Simulation summary

When tetragonal Ca₅Pb₄Al in P4/mmm, no. 123 (external pressure of 1 GPa) is calculated with PBEsol, the mean atomic volume is 27.4 Å³/atom. When orthorhombic Pb₃CdSe₄ in Amm2, no. 38 (external pressure of 2 GPa) is calculated with LDA, the mean atomic volume is 24.5 Å³/atom.